Li-Sc co-doped wurtzite ZnO with 25% Li and 25% Sc on the cation sites, zero stress, single Zn24Li12Sc12O48 SQS, monodomain state
functional: LDA
remark: not checked against measurements
piezoelectric constant e33: 2.92 C/m²
piezoelectric constant e31: -0.61 C/m²
piezoelectric constant e15: -0.29 C/m²
piezoelectric constant e31,f of a clamped film: -3.47 C/m²

GaSb in F-43m, S on Sb's site at the intrinsic stacking fault on (111), charge +1
functional: r²SCAN
Bader charge of S (on the site nearest the fault plane): -0.94 e
distance from S to its nearest atom (on the site nearest the fault plane): 2.545 Å
Bader charge of S (far from the fault): -0.94 e
distance from S to its nearest atom (far from the fault): 2.542 Å

the reaction CHCHCHCHCHC* → CHCHCCHCHC* + H* on Si-terminated C49-TiSi2(021) (axes a < c < b)
functional: harmonic transition-state theory on rev-vdW-DF2
remark: this method missed its lab check on barriers; the barrier may be far too high, as the path may not begin at the reactant's lowest pose
log10 of the forward rate constant in s⁻¹ (200 °C): 7.0
log10 of the forward rate constant in s⁻¹ (300 °C): 8.1
log10 of the forward rate constant in s⁻¹ (400 °C): 8.9

monoclinic HfO2 in P21/c, interstitial Hf, charge +2
functional: r²SCAN
Bader charge of Hf (one atom 2.8 Å from the defect's centre): 2.48 e
Bader charge of Hf (one atom 2.9 Å from the defect's centre): 2.57 e
Bader charge of Hf (one atom 3.0 Å from the defect's centre): 2.59 e
Bader charge of O (one atom 3.1 Å from the defect's centre): -1.36 e
Bader charge of Hf (mean over 2 atoms 3.2 Å from the defect's centre): 2.64 e
Bader charge of O (one atom 3.4 Å from the defect's centre): -1.35 e

aqueous cleavage of the Si-O bond of SiF3-OPO(OH)2 (a cluster model of phosphosilicate glass) by HF with H3O⁺, with 3 extra water molecules treated explicitly, 1 mol L⁻¹ preassembled etchant, via an associative pathway
functional: LC-ωPBE-D3(BJ)/SMD//B3LYP-D4
remark: this method missed its lab check
Gibbs energy of the product complex relative to the separated reactants (25 °C): -16.1 kJ/mol

a-SiO2 in the dried state (surface concentration of free OH: 1.4/nm²) with Si sites that are strained and exposed, reaction B2H6 → B2H5* + H* (in which further bonds part too, opening one of the surface's Si-O bonds), 1.45 nm² surface unit cell, gas-phase pressure of 10 Pa
functional: transition-state theory on r2SCAN+rVV10
remark: this method missed its lab check on sticking probabilities; one patch of a glass that a learned potential made; the slab has a lower form
Arrhenius activation energy of the reaction from the adsorbed state (250 °C): 0.54 eV
log10 of the prefactor of the reaction from the adsorbed state in s⁻¹ (250 °C): 11.1
log10 of the rate constant of the reaction from the adsorbed state in s⁻¹ (250 °C): 5.9
log10 of the forward rate per site in s⁻¹, ignoring the reverse reaction (250 °C): -1.1

ZnMe2 adsorbed on Si(100)-(2×1), with one Cl on each dimer atom, coverage 0.85 per nm², reacted: split into ZnCH3Cl (with Cl from the surface, unbound) and CH3 (on Si), 1 Zn-C bond opened
functional: HSE06-D3//r2SCAN+rVV10
remark: not checked against measurements; other products may be lower
reactive adsorption energy from the gas (negative if exothermic): -1.18 eV

dissociation of adsorbed COOH into adsorbed CO2 and adsorbed H on the Ru/Si-terminated (110) surface of CsCl-type RuSi
functional: RPBE//rev-vdW-DF2
remark: not checked against measurements
reaction energy (each species adsorbed separately): -0.26 eV